Computed values

Within r²SCAN, an O atom (neighbours Ga at 1.83 Å (which has 4 O), Zn at 1.95 Å (4 O), In at 2.06 Å (5 O); 2.53 Å from the defect) at an O vacancy (charge 0; the missing O was bonded to 1 In and 2 Zn; nearest metals Zn at 1.9 Å, In at 1.9 Å, Zn at 2.3 Å, Ga at 2.8 Å and Ga at 3.0 Å) in amorphous InGaZnO4 (remark: such values missed their lab check; a learned potential made the glass) is found to have a quadrupole coupling C_Q of ¹⁷O of 5.65 MHz and a field-gradient asymmetry η of 0.39.